Computed values

At the r²SCAN level, Zr₃Sc₂Sb₃ [P6₃/mcm, No. 193] shows a plasma energy ħω_p of 2.25 eV, a root-mean-square Fermi velocity of 2.32 ×10⁵ m/s, a ρλ of 24.7 ×10⁻¹⁶ Ω m², a min. plasma freq. of 1.87 eV, an ωp,max of 2.85 eV and an electrical resistivity times electron mean free path (ρ·λ) for transport along the best axis of 16.4 ×10⁻¹⁶ Ω m².
At the r²SCAN level, SnAu₂La₂ [P4/mbm, No. 127] shows a plasma energy ħω_p of 3.84 eV, a root-mean-square Fermi velocity of 5.48 ×10⁵ m/s, a ρλ of 18.9 ×10⁻¹⁶ Ω m², a min. plasma freq. of 3.29 eV, an ωp,max of 4.74 eV and an electrical resistivity times electron mean free path (ρ·λ) for transport along the best axis of 12.4 ×10⁻¹⁶ Ω m².
According to r²SCAN, In₂Mg₂Ca₂N [I4₁/amd, No. 141] has a plasma energy ħω_p of 3.39 eV, a root-mean-square Fermi velocity of 6.86 ×10⁵ m/s, a ρλ of 32.3 ×10⁻¹⁶ Ω m², a min. plasma freq. of 2.35 eV, an ωp,max of 3.80 eV and an electrical resistivity times electron mean free path (ρ·λ) for transport along the best axis of 27.2 ×10⁻¹⁶ Ω m².
According to r²SCAN, Ir₂Ba₂Si₂B [C2/m, No. 12] has a plasma energy ħω_p of 3.20 eV, a root-mean-square Fermi velocity of 5.23 ×10⁵ m/s, a ρλ of 26.5 ×10⁻¹⁶ Ω m², a min. plasma freq. of 1.88 eV, an ωp,max of 4.37 eV and an electrical resistivity times electron mean free path (ρ·λ) for transport along the best axis of 14.8 ×10⁻¹⁶ Ω m².
At the r²SCAN level, Rh₃MgSc₄ [P4/mmm, No. 123] shows a plasma energy ħω_p of 3.86 eV, a root-mean-square Fermi velocity of 3.71 ×10⁵ m/s, a ρλ of 13.1 ×10⁻¹⁶ Ω m², a min. plasma freq. of 3.70 eV, an ωp,max of 4.16 eV and an electrical resistivity times electron mean free path (ρ·λ) for transport along the best axis of 11.7 ×10⁻¹⁶ Ω m².
According to r²SCAN, AuLa₃C [C2/m, No. 12] has a plasma energy ħω_p of 1.26 eV, a root-mean-square Fermi velocity of 1.87 ×10⁵ m/s, a ρλ of 64.1 ×10⁻¹⁶ Ω m², a min. plasma freq. of 0.96 eV, an ωp,max of 1.44 eV and an electrical resistivity times electron mean free path (ρ·λ) for transport along the best axis of 48.0 ×10⁻¹⁶ Ω m².
According to r²SCAN, ZnPd₃Ni [C2/m, No. 12] has a plasma energy ħω_p of 4.99 eV, a root-mean-square Fermi velocity of 5.00 ×10⁵ m/s, a ρλ of 11.8 ×10⁻¹⁶ Ω m², a min. plasma freq. of 4.49 eV, an ωp,max of 5.67 eV and an electrical resistivity times electron mean free path (ρ·λ) for transport along the best axis of 8.55 ×10⁻¹⁶ Ω m².
At the r²SCAN level, LaGe₃ [P6₃/mmc, No. 194] shows a plasma energy ħω_p of 5.97 eV, a root-mean-square Fermi velocity of 8.75 ×10⁵ m/s, a ρλ of 12.9 ×10⁻¹⁶ Ω m², a min. plasma freq. of 3.78 eV, an ωp,max of 8.85 eV and an electrical resistivity times electron mean free path (ρ·λ) for transport along the best axis of 6.51 ×10⁻¹⁶ Ω m².